Simulation summary

## C$_{18}$H$_{10}$Cl$_{2}$O$_{2}$Te$_{2}$ (P2$_{1}$/c)
rVV10 results
remark: without LO-TO splitting
highest Γ-point phonon frequency: 3117 cm-1